Calculated properties

Crystal; Space group; System; Functional; Result
MgTi4GaC2; No. 187; -; r²SCAN; "reflectance (450 nm) 41 %; reflectance (550 nm) 45 %; reflectance (633 nm) 46 %; reflectance (650 nm) 46 %"
NpO2(SeO3); No. 11; Mössbauer signal from 237Np nuclei; r2SCAN+rVV10; isomer shift against NpAl2 (Np) -43 mm/s
LaPt6B2; No. 191; -; r²SCAN; "states at Fermi level with spin-orbit coupling 0.32 per eV per atom; cohesive energy with spin-orbit coupling 5.96 eV/atom"
MnCuAl2; No. 123; -; r²SCAN; "nearest neighbours (Cu–Al) 2.57 Å; nearest neighbours (Mn–Al) 2.64 Å"
Pd(SeO3)2; No. 14; -; r²SCAN; "gap slope with pressure 43.5 meV/GPa; calculated gap slope with log volume -1.52 eV; calculated least direct gap slope with log volume -2.32 eV; hydrostatic bulk modulus 34.9 GPa"
Sr4AgAu; No. 123; -; r²SCAN; "permittivity at 633 nm (ε1) -11; permittivity at 633 nm (ε2) 10"
LiNpVO6; P-1; -; r²SCAN; magnetic moment 0.11 μB per atom
Sc6CoSb2; No. 189; -; r²SCAN; volume 21.9 Å³ per atom